Calculated properties

Crystal  Symmetry  Method  r2SCAN electronic dielectric constant
CaSiAsP  I212121  DFT (r2SCAN)  9.01
AlNaK2As2  Ibam, No. 72  DFT (r2SCAN)  5.75